First-principles data

## Zr5Pb3Se (P63/mcm)
anisotropic Eliashberg theory in r2SCAN results
superconducting transition temperature from anisotropic Eliashberg theory with the r2SCAN functional: 0.0 K

## SrPt3P (P4mm)
anisotropic Eliashberg theory in r2SCAN results
superconducting transition temperature from anisotropic Eliashberg theory with the r2SCAN functional: 8.3 K
measured: SrPt3P (P4/nmm): superconducting temperature 8.5 K (single crystal, electrical resistivity)

## PtLa (Cmcm, orthorhombic)
anisotropic Eliashberg theory in r2SCAN results
superconducting transition temperature from anisotropic Eliashberg theory with the r2SCAN functional: 0.4 K

## BeTcSc2 (Fm-3m, cubic)
anisotropic Eliashberg theory in r2SCAN results
superconducting transition temperature from anisotropic Eliashberg theory with the r2SCAN functional: 3.6 K

## TlLi7 (Fm-3m, cubic)
anisotropic Eliashberg theory in r2SCAN results
superconducting transition temperature from anisotropic Eliashberg theory with the r2SCAN functional: 0.8 K

## Al2Cu3La (Cmmm, orthorhombic)
anisotropic Eliashberg theory in r2SCAN results
superconducting transition temperature from anisotropic Eliashberg theory with the r2SCAN functional: 0.0 K

## Nb2AcK2O7 (I4/mmm, tetragonal)
anisotropic Eliashberg theory in r2SCAN results
superconducting transition temperature from anisotropic Eliashberg theory with the r2SCAN functional: 0.0 K

## Tc3ReZr2 (R-3m, rhombohedral)
anisotropic Eliashberg theory in r2SCAN results
superconducting transition temperature from anisotropic Eliashberg theory with the r2SCAN functional: 21.3 K